With revPBE, we obtain for barium indium niobate in #123 (+3% (001) biaxial strain, out-of-plane dimension fixed) (remark: doubtful) a hole effective mass mh* harmonically averaged over directions of 0.718 mₑ.